First-principles data

When the complex formed by a native oxygen interstitial and a zirconium substitutional on hafnium (O_i–Zr_Hf) in orthorhombic HfO2 (space group Pca2_1, orthorhombic) (charge +1, spin 1/2, about C1 symmetry, nucleus: O with 2 Hf at 2.04 to 2.15 Å and 1 Zr at 2.18 Å, 2.44 Å from the atom with the most spin) is calculated with r²SCAN on HSE06 geometries (remark: this charge is never the stable one; the electron may be partly the host's own; in a test radical the isotropic part was over 25% off the all-electron value), the isotropic hyperfine parameter a for ¹⁷O is -8.48 MHz and the anisotropic ¹⁷O hyperfine coupling constant b (A∥ = a + 2b) is -10.8 MHz.
We ran DD-r²SCAN on the complex formed by a gallium-site vacancy and a sulfur substitutional on phosphorus (VGa–SP) in 3C-GaP (minimum-energy configuration at every charge state) (remark: not checked against measurements) and found that its (-/2-) thermodynamic transition level above the valence band edge is 0.90 eV, its pressure coefficient of the (-1/-2) charge transition level with respect to the valence band edge is -11 meV/GPa and its pressure coefficient of EC − ε(-1/-2) is -7 meV/GPa.
We ran HISS on an O vacancy with 2 La in place of 2 Hf beside it near the interface of amorphous HfO2 on monolayer WS2 (a-HfO2 side of interface 1, d = 1.1 Å) (remark: one site in one model; the defect moves or rebonds away from this site; a lower structure may be missing; a nearby site is lower; a lower state of another sort isn't counted; a hybrid's energy for a metal is a doubtful reference; not checked against measurements) and found that its passivation reaction energy (negative if exothermic) exchanging atoms with double hcp La and hcp Hf (Fermi level at mid-gap of monolayer WS2) is 2.35 eV.
We ran r²SCAN + transition-state theory with a kT/h prefactor on a Si dangling bond (backed by two O and one Si) near the interface of SiO2 on Si0.75Ge0.25(110) strained to Si (1.4 Å into the amorphous SiO2 from interface 1, total charge 0, reaction: Si-H + HCl → Si-Cl + H2) (remark: one path at one site in one model; not checked against measurements) and found that its log₁₀ of the forward reaction rate (s⁻¹) including zero-point energy at 125 °C is -2.3 and its log₁₀ of the forward reaction rate (s⁻¹) including zero-point energy at 400 °C is 4.1.
We ran rev-vdW-DF2 on r²SCAN+rVV10 geometries on the reaction In-O + HF → In-F + H-O of one molecule with one In-O bond in amorphous InGaZnO4 (at one 2.13 Å bond picked as typical, with the attacked In bonded to 6 O, and the leaving O to 1 Ga and 2 In at angles of 98° and 136° to the bond) (remark: the same calculation in r2SCAN+rVV10 missed its lab check on reaction energies; a learned potential made the glass; other bonds change too; the search is unsure in glasses with a metal; the molecule falls apart with no barrier; the attacked bond doesn't fully break) and found that its energy of the product minus that of the free molecule plus the empty glass is -0.33 eV.
We ran HSE06 on a manganese substitutional on boron (MnB) in c-BN (charge +1, spin 1/2, about D2d symmetry, nucleus: Mn with 4 N at 1.75 Å, part of the defect and with the most spin) (remark: transition-metal guests' couplings missed their lab check; the orbital term is left out, and may be large) and found that its smallest-magnitude principal value of the ⁵⁵Mn hyperfine tensor is -201 MHz, its ⁵⁵Mn principal hyperfine coupling constant of intermediate magnitude is -201 MHz, its largest-magnitude principal value of the ⁵⁵Mn hyperfine tensor is 241 MHz and its core-polarization contribution to the ⁵⁵Mn isotropic hyperfine constant is -252 MHz.
We ran HSE06 on interstitial O near the interface of orthorhombic Hf0.5Zr0.5O2(100) on amorphous SiO2 (0.5 Å into the amorphous SiO2 from interface 2, bonded to 1 O + 1 Zr at charge 0, bonded to 1 Hf + 1 Si + 1 Zr at charge -2) (remark: one site in one model; a metastable level; the defect moves or rebonds away from this site; this method missed its lab check) and found that its Fermi energy, from the orthorhombic Hf0.5Zr0.5O2 VBM, at which charge states 0 and -1 are equally stable is 1.72 eV, its trap depth ε(0/-1) below the o-Hf0.5Zr0.5O2 CBM is 3.85 eV, its E(0/-1) − EV, with EV of amorphous SiO2 is 2.18 eV, its EC − Et (0/-1, a-SiO2) is 5.29 eV, its Fermi energy, from the orthorhombic Hf0.5Zr0.5O2 VBM, at which charge states -1 and -2 are equally stable is 1.61 eV and its trap depth ε(-1/-2) below the o-Hf0.5Zr0.5O2 CBM is 3.95 eV.
When an O atom (of a hydroxyl; neighbours Zn at 1.91 Å (which has 4 O), In at 2.16 Å (5 O), In at 2.17 Å (6 O); H at 1.073 Å; 1.07 Å from the defect) at interstitial H (charge +1; as a hydroxyl; nearest metals Zn at 2.4 Å, Zn at 2.5 Å, In at 2.6 Å, In at 2.7 Å and In at 2.7 Å) in amorphous indium-zinc oxide (1:3 In:Zn) (broadening width 1 eV, energies corrected to reproduce the experimental peak in ZnO) is calculated with r²SCAN with a full core hole (remark: not checked against measurements; a learned potential made the glass), the maximum cross-section σ_max of the 1st of 2 O K-edge absorption peaks is 0.76 Mb and the maximum cross-section σ_max of O K-edge absorption peak 2 of 2 is 1.38 Mb.
We ran LAK on r²SCAN geometries on an In atom (bonded to 5 O; 3.65 Å from the defect) at an O vacancy holding one H (charge +1; as H on metal; the missing O was bonded to 2 In and 2 Zn; nearest metals Zn at 1.9 Å, In at 2.2 Å, In at 2.4 Å, Zn at 2.7 Å and Zn at 3.6 Å) in amorphous indium-zinc oxide (1:5 In:Zn) (remark: such values missed their lab check, which had only other elements; a learned potential made the glass) and found that its indium-115 quadrupolar coupling C_Q is 320 MHz.
We ran r²SCAN on a Ga atom (bonded to 5 O; 3.83 Å from the defect) at an O vacancy with one H 2.5 Å away (charge -1; as H on metal; the missing O was bonded to 2 Ga and 1 Zn; the metals nearest to the vacant site are Ga at 1.4 Å, Zn at 1.6 Å, Ga at 2.9 Å, Ga at 3.4 Å and Zn at 3.4 Å) in amorphous In-Ga-Zn-O (In:Ga:Zn = 2:3:1) (remark: such values missed their lab check; a learned potential made the glass; metals trap two of the electrons, and in HSE06 such forms are almost never as stable as charge +1) and found that its C_Q (e²qQ/h) of ⁷¹Ga is -12.1 MHz and its asymmetry ηQ of the quadrupole coupling tensor is 0.69.
We ran r²SCAN on r²SCAN+rVV10 geometries on a C atom (bonded to 3 H and Si; one of 2 alike) of intact adsorbed SiMe2Cl2 on bare NiSi(010), in the setting Pnma, whose b is the shortest axis (coverage 0.89 per nm²) (remark: the thin slab distorts; the surface is metastable, as it has a lower form; at best metastable, as a reacted form is lower; the hole is probably overscreened in this small cell) and found that its C Bader charge (core-hole state, incl. hole charge) is -1.46 e and its adsorbate Bader electron gain in the core-hole state (overstates charge transfer) is 0.31.
When the complex formed by a nitrogen substitutional on oxygen and a germanium substitutional on yttrium (NO–GeY) in cubic Y2O3 (space group Ia-3, cubic) (charge +1, spin 1/2, on the Y site with 6 O at a mean 2.28 Å, about C1 symmetry, nucleus: N with 1 Ge at 1.86 Å and 3 Y at 2.54 to 2.64 Å, part of the defect and with the most spin) is calculated with r²SCAN on HSE06 geometries (remark: in a test radical the isotropic part was over 25% off the all-electron value), the a_iso(¹⁴N) is 47.9 MHz and the dipolar hyperfine coupling T of ¹⁴N (A∥ = A_iso + 2T) is 37.8 MHz.
We ran PBEsol on the band of the antisymmetric N-C stretch of CH3 bonded to N (one mode per cell) at the reacting site after the step SiMe3(NMe2) → SiMe3* + NMe2* on bare InP(110) (supercell cross-section 1.5 nm²) (remark: not checked against measurements; the product may have lower forms) and found that its IR intensity per cell with the field normal to the surface is 2.5 km/mol.
When the reaction SiH3N(CH3)2* → SiH2N(CH3)2* + H* on Si-terminated tetragonal MoSi2(112) precovered with 16.9 Si per nm² (1.24 nm² cell) is calculated with RPBE//rev-vdW-DF2 (remark: the layer has a lower arrangement that the search missed; the surface itself rearranges; the layer rearranges into a lower form than its reference; it binds differently on the clean surface), the ΔΔE_TS (covered − clean, each vs. gas phase) is 0.68 eV.
When polar orthorhombic Hf0.75Zr0.25O2 with Ge substituting for 6.25% of the cations (σ = 0, Hf23Zr7Ge2O64 SQS (one configuration), homogeneous P reversal through Pbcm, O anions traversing the metal planes) is calculated with r²SCAN (remark: the same calculation in r2SCAN+rVV10 missed its lab check; real films switch at far lower fields), the theoretical intrinsic coercivity from the steepest slope of the polarization-reversal path, forward is 19.8 MV/cm and the ideal coercive field from the steepest point of the switching energy profile, backward is 19.9 MV/cm.
When the complex formed by a native silicon interstitial and an antimony substitutional (Si_i–Sb_Si) in diamond cubic Si (total spin moment of 1 μB in the +2 charge state and 0 μB in the +1 charge state) is calculated with HSE06 (remark: it has rearranged away from the named sites; the pair isn't bound at some charges), the (2+/+) thermodynamic transition level above the valence band edge is 0.29 eV and the (2+/+) thermodynamic transition level below the conduction band edge is 0.85 eV.
When (CH3)3CNH2(ads) → CH3C(CH2)(CH3)NH2(ads) + H(ads) on Ir(111) at a CO precoverage of 7.8 nm⁻² (cell cross-section 1.03 nm^2) is calculated with harmonic transition-state theory on RPBE//rev-vdW-DF2 (remark: the layer rearranges into a higher form than its reference, and a lower one may exist; may be too fast, as any rise to the separated fragments isn't counted), the log₁₀ of the reaction probability per gas-surface collision at 300 °C, without blocking by the layer is -28.9.
We ran LAK on r²SCAN geometries on an In atom (bonded to 5 O at 2.05 to 2.24 Å) in amorphous In-Ga-Zn-O (In:Ga:Zn = 3:1:1) (quenched sample no. 7, free of defects) (remark: such values missed their lab check, which had only other elements; a learned potential made the glass) and found that its indium-115 quadrupolar coupling C_Q is 278 MHz.
We ran LAK on r²SCAN geometries on an O atom (bonded to 2 In and 1 Ga; 3.26 Å from the defect) at an O vacancy (charge 0; the missing O was bonded to 2 In and 2 Ga; nearest metals Ga at 1.6 Å, Ga at 1.7 Å, In at 2.6 Å, In at 2.8 Å and Ga at 3.4 Å) in amorphous indium-gallium oxide (2:1 In:Ga) (remark: such values missed their lab check; a learned potential made the glass; includes a lasting rearrangement of the glass) and found that its nuclear quadrupole coupling constant C_Q of ¹⁷O is 5.54 MHz.
We ran PBEsol on the band of the symmetric Al-C stretch of CH3 bonded to Al (the lower in wavenumber of 2 such; one mode per cell) at the reacting site after the step O-SiMe3* + Al2Me6 → O-Al2Me5* + SiMe4 (earlier: SiMe3(NMe2) binds at O-H and loses NMe2 as HNMe2) on low-cristobalite SiO2(101) (single-silanol coverage: 4.9 nm⁻²) (supercell cross-section 1.6 nm²) (remark: the product may have lower forms) and found that its d_avg of the bonds involved in the stretching mode is 1.967 Å.
We ran transition-state theory on r²SCAN+rVV10 with rev-vdW-DF2's prefactor on an isolated Mg atom adsorbed on a bare, distorted cubic TaN(100) slab (remark: this method missed its lab check on barriers; the slab's magnetism may be an artefact; a soft, vacancy-free slab, unlike the real crystal) and found that its hopping rate per path in the easiest direction at 25 °C is 1.6e+06 s⁻¹, its hopping rate per path in the easiest direction at 100 °C is 3e+07 s⁻¹, its hopping rate per path in the easiest direction at 250 °C is 8.8e+08 s⁻¹ and its hopping rate per path in the easiest direction at 400 °C is 5.7e+09 s⁻¹.
When an In atom (bonded to 4 O at 2.03 to 2.12 Å) in amorphous In-Ga-Zn-O (In:Ga:Zn = 10:1:1) (quenched sample no. 6, free of defects) is calculated with LAK on r²SCAN geometries (remark: such values missed their lab check, which had only other elements; a learned potential made the glass), the indium-115 quadrupolar coupling C_Q is -229 MHz.
We ran harmonic transition-state theory on optB88-vdW//rev-vdW-DF2 on SiH3Cl* dissociation into SiH2Cl* and H* on the Si-terminated (112) surface of tetragonal WSi2 with 6.4 preadsorbed Br atoms per nm² (cell cross-section 1.24 nm^2) (remark: the same calculation in rev-vdW-DF2 missed its lab check on clean surfaces' barriers; the surface itself rearranges; the layer has a lower arrangement that the search missed; the layer rearranges into a higher form than its reference, and a lower one may exist) and found that its 200 °C forward rate constant, log10(k/s⁻¹) is -1.5, its 300 °C forward rate constant, log10(k/s⁻¹) is 0.8 and its 400 °C forward rate constant, log10(k/s⁻¹) is 2.5.
When an O atom (bonded to 2 In and 1 Ga; 3.26 Å from the defect) at an O vacancy (charge +2; the missing O was bonded to 2 In and 1 Ga; nearest metals Ga at 2.1 Å, In at 2.5 Å, In at 2.7 Å, In at 3.1 Å and In at 3.2 Å) in amorphous indium-gallium oxide (3:1 In:Ga) is calculated with LAK on r²SCAN geometries (remark: such values missed their lab check; a learned potential made the glass), the nuclear quadrupole coupling constant C_Q of ¹⁷O is 4.63 MHz.
When a single Co adatom at a close-packed step of Ni(100) is calculated with transition-state theory on RPBE (remark: the same calculation in r2SCAN+rVV10 missed its lab check on barriers), the per-path rate constant for hopping along the foot of the step at 25 °C is 160000 s⁻¹, the per-path rate constant for hopping along the foot of the step at 100 °C is 5.1e+06 s⁻¹, the per-path rate constant for hopping along the foot of the step at 250 °C is 2.7e+08 s⁻¹ and the per-path rate constant for hopping along the foot of the step at 400 °C is 2.4e+09 s⁻¹.
When Rh(PF3) adsorbed on Al/Rh-terminated RhAl(110) precovered with 7.9 P per nm² (1.01 nm² cell) is calculated with RPBE//rev-vdW-DF2 (remark: the same calculation in rev-vdW-DF2 missed its lab check on clean surfaces; the surface itself rearranges; the layer rearranges into a lower form than its reference; the search may have missed a lower arrangement of the layer), the E_f (vs. Rh(s), HF(g), PH3(g), H2(g)) is -1.86 eV and the adsorption energy relative to that on the clean surface (positive = destabilized) is -0.34 eV.
When CdS:Al (wurtzite, P6₃mc) with Al replacing 1.39% of the Cd atoms (2.8×10²⁰ cm⁻³) (periodic doping, neutral charge state, lattice vectors held at pristine r2SCAN+rVV10 values, SOC off) is calculated with LAK on r²SCAN geometries (remark: not checked against measurements), the free-electron-to-donor ratio n/ND is 1.
When the ligand transfer F* + BBr3 → Br* + BFBr2, which hands Br to a top Li atom (originally bonded to 5 F) on LiF(100) (1.18 nm^2 surface supercell) is calculated with rev-vdW-DF2//r²SCAN+rVV10 (remark: r2SCAN+rVV10 missed its lab check on barriers; a lower path may exist; a more strongly bound state lies off this path; the saddle may be that of another motion), the maximum energy climb along the path through desorption, from any state to a later one is 0.45 eV.
When F⁻-induced rupture of the Si–Si bond in the model silicon cluster Si(SiH3)2F-SiH3 in water with NH4⁺ present (with 3 extra water molecules treated explicitly, 1 mol L⁻¹ preassembled etchant, via an associative pathway) is calculated with PBE0-D3(BJ)/SMD//B3LYP-D4 (remark: this method missed its lab check), the relative Gibbs energy of the pre-reactive complex (25 °C, separated reactants as zero) is 11.8 kJ/mol, the ΔG_TS1 relative to the sum of the isolated reactants (Si–F bond making, T = 25 °C) is 57.4 kJ/mol, the relative Gibbs energy of intermediate 1 (adduct, 25 °C, separated reactants = 0) is 11.3 kJ/mol, the Gibbs free energy change at 25 °C from the separated reactants to the second intermediate, with the bond broken and a new group bonded to the central atom is 84.9 kJ/mol, the G_rel of TS3 (Si–O formation + H transfer, 25 °C, zero at isolated reactants) is 88.4 kJ/mol and the Gibbs free energy of the product complex relative to the separated reactants at 25 °C is -56.5 kJ/mol.
We ran RPBE on r²SCAN geometries on vacancy-mediated calcium diffusion in cubic ScAl (space group Pm-3m, cubic) (substitutional on the Sc site, paired with V_Sc) (remark: the same calculation in r2SCAN missed its lab check; the whole cell distorts, so it may depend on the cell's size; an upper bound) and found that its extrinsic diffusion activation energy (fixed vacancy concentration) is 1.42 eV.
When a surface Ti atom (bonded to 8 Si, and to Se of the adsorbate; level with the adsorbate-free surface's top heavy atom) beside intact adsorbed H2Se on clean C54-TiSi2(001) (surface coverage 0.64 nm⁻²) is calculated with r²SCAN ΔSCF on r²SCAN+rVV10 geometries (remark: its lab check passed, but had no case like this; the thin slab distorts; the surface is metastable, as it has a lower form; at best metastable, as a reacted form is lower), the Ti 2p3/2 binding energy shift relative to the substrate peak is 0.48 eV, the ΔBE_initial(Ti 2p3/2) vs. substrate peak is 0.81 eV and the final-state relaxation term in BE(Ti 2p3/2) − BE(substrate Ti 2p3/2) is -0.33 eV.
When Al(CH3)3 adsorbed at Ru(10-15) with 2.4 nm⁻² of pre-adsorbed Me-amd (1.69 nm² cell, Me-amd: N,N'-dimethylacetamidinate) is calculated with RPBE//rev-vdW-DF2 (remark: the same calculation in rev-vdW-DF2 missed its lab check on clean surfaces; an adsorbed state may be short-lived; it may split as it lands; the clean surface was searched harder than the layer; the clean surface's cell may differ in width), the adsorption energy relative to that on the clean surface (positive = destabilized) is 1.79 eV.